KCu₃O₂ (P-3m1, no. 164) / HSE06 / calculated band gap 2.73 eV
Zr₅Zn₄ (I4/mmm, no. 139), start: r²SCAN / G0W0 from r2SCAN / quasiparticle weight Z at the Fermi level by G0W0 from r2SCAN 0.69 / narrowing of the bands at the Fermi level by G0W0 from r2SCAN 3 % / occupied bandwidth by G0W0 from r2SCAN 8.00 eV
LiLu₄MgPt₄Bi₅ (P3m1, no. 156) / r2SCAN / formation energy -0.93 eV/atom
Ag3CuSi2Te6 (P1) / r2SCAN+rVV10 / volume 28.7 Å³/atom